a-InGaZnO4 obtained at a quenching rate of 3 K ps⁻¹, O atom (bonded to 1 In and 3 Zn at 1.96 to 2.13 Å), defect-free, quenched sample 7 | LAK on r2SCAN geometries (remark: such values missed their lab check; a learned potential made the glass) | ¹⁷O quadrupolar coupling constant C_Q: -1.98 MHz